First-principles data

RPBE gives diffusion of the pair of substitutional Zr and a vacancy on Ru sites along the Σ3 (112)[1-10] symmetric tilt grain boundary in CsCl-type RuAl (remark: not checked against measurements) a defect segregation energy, E$_{seg}$, from the RuAl bulk to the boundary (negative for attraction) of -1.10 eV.